Calculated properties

Q: What does r2SCAN give for Cr4AgZnSe8 (F-43m)?
A: The bulk modulus B_0 is 75 GPa.

Task: estimate the HSE06 result for orthorhombic TiV₂Mo (No. 71).
Answer: mean density of states in a window of roughly ±0.2 eV centred on E_F 0.960 states/eV per atom and average v_F 3.746 10⁵ m/s

Q: What does PBEsol give for monoclinic Rb₃KZn₂Pb₂ (No. 6)?
A: The calculated smallest valence-to-conduction band gap at the same k-point is 0.406 eV.

Task: estimate the PBEsol result for hexagonal V₂InC (No. 194).
Answer: average volume per atom 13.0 Å3/atom